Calculated properties

CdRh2O4 (space group Fd-3m) | r2SCAN, with the LDA for the positron | bulk positron lifetime: 147.1 ps